DFT results

revPBE gives GeZnO2 (R-3m) (remark: doubtful: it includes the strain energy of another functional's geometry) a formation energy of -0.80 eV/atom.

GFN1-xTB (tight binding) gives W3MoSe8 (Pmm2) (+3.6% uniaxial strain along [010], other dimensions held) a m_e* of 0.77 m_e.

revPBE predicts that Ga2BiBr (P-6m2) has a density of states within about 0.2 eV of the Fermi energy of 0.243 states/eV per atom.

DFT-PBE gives AuAg9In2 (Cmmm) (at 12 GPa) a volume of 16.8 Å³/atom.

DFT-PBE gives GaAl5N6 (P3m1) a calculated minimum direct energy gap of 3.562 eV.

DFT-PBE predicts that MoAs2 (C2/m) has a mean distance d_avg of the 11 nearest atoms from the Mo site of 2.812 Å.

DFT-PBEsol gives MnCoSe (F-43m) a lowest ω_opt(Γ) (< 0 if imaginary) of 191.4 1/cm.

PBE+D3(BJ) predicts that monoclinic NaOH (P21/m) has a calculated E_g of 2.88 eV.

DFT (LDA) predicts that TiSiC2 (Cm) (remark: doubtful) has a m_e* of 1.50 m_e.

DFT-PBE predicts that monoclinic ZrO2 (P21/c) (+1.2% shear strain between [010] and [001]) has an elastic strain energy of 0.421 meV per atom and a shear stress of 0.930 GPa.

DFT-r2SCAN predicts that RbGeI3 (Pm-3m) has a m_e* of 0.08 m_e.

DFT-r2SCAN predicts that NaNbO3 (Pm-3m) has a formation energy of -2.77 eV/atom. In the lab, NaNbO3 (rhombic, Pbcm) shows a formation enthalpy of -1325 kJ/mol (298 K).